Computed values

Compound	System	Functional	Remark	Result
aluminum antimonide (AlSb)	rhenium dopant on an aluminum site (ReAl)	r2SCAN+rVV10	-	Q_Bader(Re), q = +2 0.12 e; Q_Bader(Re), q = 0 0.01 e; Q_Bader(Re), q = -1 -0.08 e
Re on Mo's site beside O on Se's site in free-standing monolayer 2H-MoSe2	-	HSE06	such sites, shapes and spins missed their lab check	Bader charge of the Re atom in charge state -1 0.86 e; d(O–Re) to the nearest neighbour at q = -1 2.04 Å; Bader charge of the O atom in charge state -1 -1.07 e